Simulation summary

According to DFT (r2SCAN), Cs2 Ge1 O12 W3 in C2 has a conduction-band effective mass of 4.10 m0. According to r2SCAN+U, Br6 Cs1 Tl2 U1 in P21/c has an average Bader volume of Cs of 40.6 Å³, an average Bader volume of Tl of 35.0 Å³, an average Bader volume of U of 22.9 Å³ and an average Bader volume of Br of 42.7 Å³. At the DFT (r2SCAN) level, Ag3 Ba3 Ga1 in C2/m shows a N_5d(E_F) of Ba in states/(eV·Ba atom) of 0.87, a N_4d(E_F) of Ag in states/(eV·Ag atom) of 0.037, a N_4s(E_F) of Ga in states/(eV·Ga atom) of 0.040 and a N_4p(E_F) of Ga in states/(eV·Ga atom) of 0.78. According to r2SCAN+rVV10, Am2 At1 Br3 in P63mc has an enthalpy of formation of -1.8 eV/atom. According to r2SCAN+U+rVV10, I6 Pa1 V1 in P-31m has a hole effective mass along the c axis of 7.3 m0. According to DFT (r2SCAN), Al2 Nb1 Zr1 in P4/mmm has an absorption cross section per particle volume (C_abs/V) for a small sphere immersed in water, 400 to 700 nm of 15 μm²/μm³ and an absorption cross section per particle volume (C_abs/V) for a small sphere immersed in water, 700 to 1350 nm of 5.7 μm²/μm³. According to r2SCAN+rVV10, Tl2Te3 in C2/c has a bulk-to-shear modulus ratio of 2.43, a longitudinal elastic wave velocity (v_l) of 2.25 km/s, a v_t of 1.16 km/s, a mean sound velocity v_m of 1.30 km/s, a θ_Debye of 120 K and a glass limit of κ_lat of 0.25 W m⁻¹ K⁻¹. At the DFT (r2SCAN) level, Al4 Ca3 Si2 in P-62m shows an absorption cross section per particle volume (C_abs/V) for a small sphere immersed in water, 400 to 700 nm of 13 μm²/μm³ and an absorption cross section per particle volume (C_abs/V) for a small sphere immersed in water, 700 to 1350 nm of 4.4 μm²/μm³. At the DFT (r2SCAN) level, Ge1 La2 Pt3 in Fmmm shows a La 5d orbital occupancy per atom of 2.0, an occupied La 5d band center relative to the Fermi level of -2.83 eV, a La 4f orbital occupancy per atom of 0.2, an occupied La 4f band center relative to the Fermi level of -2.13 eV, a Pt 5d orbital occupancy per atom of 9.0 and an occupied Pt 5d band center relative to the Fermi level of -3.31 eV. According to DFT (r2SCAN), Co5 Pt1 in Cmmm has an absorptive part ε_2 of the interband dielectric function averaged from 800 to 2500 nm of 50. According to hybrid DFT (HSE06), Au1 O6 Sb2 in P21/c has a computed lowest direct bandgap of 0.40 eV. According to DFT (r2SCAN), Bi1 Eu3 O7 in P-1 has a m_e* (11° from [101]) of 14 m0, a m_e* (27° from [1−1−1]) of 19 m0 and an electron effective mass at 15° from the b axis of 23 m0.